First-principles data

bare (0001) face of ruthenium, reaction [C9H15N2]* + Ru(EtCp)2 → EtCp* + [C9H15N2]Ru(EtCp)* (Ru(EtCp)2 = bis(ethylcyclopentadienyl)ruthenium) at a full inhibitor layer of 1,3-diisopropylimidazol-2-ylidene (bound by IiPr → C9H15N2* + ½ H2; 1.9 per nm²), 1.57 nm² periodic slab, gas held at 10 Pa by transition-state theory on r2SCAN+rVV10 (remark: not checked against measurements; from a constrained structure, not a true saddle; with estimated vibrations) -> log10 of the prefactor of the reaction from the adsorbed state in s⁻¹ (250 °C) 12.8, log10 of the rate constant of the reaction from the adsorbed state in s⁻¹ (250 °C) -46.8
clean TiN(100), reaction [C3H7O]* + Ru(tmm)(CO)3 → [C3H7O]Ru(tmm)(CO)2* + CO (Ru(tmm)(CO)3 = tricarbonyl(trimethylenemethane)ruthenium) at a full inhibitor layer of isopropanol (bound by iPrOH → C3H7O* + ½ H2; 5.0 per nm²), 1.78 nm² periodic slab, gas held at 10 Pa by transition-state theory on r2SCAN+rVV10 (remark: not checked against measurements; from a constrained structure, not a true saddle; with estimated vibrations) -> log10 of the prefactor of the reaction from the adsorbed state in s⁻¹ (250 °C) 11.3, log10 of the rate constant of the reaction from the adsorbed state in s⁻¹ (250 °C) -47.1